First-principles data

Formula	Symmetry	System	Method	Remark	Result
Ge15C	P1	neutral Ge vacancy (site 2 of 15), 32-atom cell, Ge-rich	HSE06	doubtful: it includes the strain energy of another functional's geometry	formation energy 3.22 eV
LaLuO<sub>3</sub> (lanthanum lutetium oxide)	P6<sub>3</sub>/mmc	-	TM	doubtful	hole mass (harmonic mean over directions) 2.697 m_e
intermetallic FePt<sub>2</sub>	P-62m	(10-10) surface, film 19.1 angstroms in thickness	HSE06	-	magnetic moment 1.41 μB per atom
intermetallic ScPdIn<sub>2</sub>	-	(001)-cut slab, ~11 Å thick, indexed on the ordered crystal's axes, outermost In replaced by Sn	PBEsol	-	work function 4.41 eV
D019 MoIr<sub>3</sub>	-	(0001) surface, film 8.7 angstroms in thickness	r2SCAN+SOC	-	work function 5.37 eV
KBaVF<sub>6</sub> (potassium barium vanadium fluoride)	P3m1	neutral missing fluorine atom (site 2 of 2), 27 atoms per supercell, pure elements as reference	r2SCAN	-	formation energy 5.54 eV
YTiGe (yttrium titanium germanide)	I4/mmm	(100) surface, film 6.0 angstroms in thickness	PBEsol+DMFT	-	largest lasting moment of a d shell in the paramagnet 0.823 μB; largest instantaneous moment of a d shell 1.824 μB; mass enhancement of the quasiparticles 1.371
Pd<sub>25</sub>Ge<sub>9</sub> (palladium germanide)	P-3	gold on the palladium site (next to 3 Ge and 9 Pd), sublattice concentration 1/25	HSE06	-	density of states within about 0.4 eV of the Fermi level 0.325 states/eV per atom
Sc<sub>2</sub>Sb (scandium antimonide)	P4/nmm	(101) surface, film 7.3 angstroms in thickness	PBEsol	-	surface energy 1.55 J/m²
Sr<sub>2</sub>PdCuAs<sub>4</sub> (strontium palladium copper arsenide)	Amm2	-	HSE06	doubtful	density of states within about 0.2 eV of the Fermi level 0.337 states/eV per atom
intermetallic Co<sub>2</sub>FeAl	Fm-3m	zinc on the aluminum site, sublattice concentration 1/8	HSE06	doubtful: the cells may be in different spin or electronic states, so their differences needn't come from the stated change	density of states within about 0.4 eV of the Fermi level 0.255 states/eV per atom; spin polarisation near the Fermi level 4.84 %; net spin moment of the cell 45.01 μB
intermetallic Sc<sub>2</sub>Au<sub>2</sub>Zn<sub>3</sub>	-	(100)-cut slab, ~9 Å thick, indexed on the ordered crystal's axes, outermost Au replaced by Ag	HISS	-	calculated band gap 0.00 eV
CsRbTe (cesium rubidium telluride)	P4/nmm	neutral missing tellurium atom, 24 atoms per supercell, pure elements as reference	LDA	doubtful: it includes the strain energy of another functional's geometry	formation energy 3.51 eV
SrHfIr2Al	I-4m2	neutral Hf vacancy (V(Hf)), 25-atom cell, chemical potentials of the pure elements	r2SCAN	-	formation energy 3.26 eV
RbCuTe<sub>3</sub> (rubidium copper telluride)	C2/c	(001) surface, film 3.8 angstroms in thickness	vdW-DF3-opt2	-	calculated band gap 0.80 eV
intermetallic Ba<sub>8</sub>CuGa<sub>2</sub>	C2/m	(110) surface, film 10.8 angstroms in thickness	vdW-DF3-opt2	-	density of states within about 0.2 eV of the Fermi level 1.279 states/eV per atom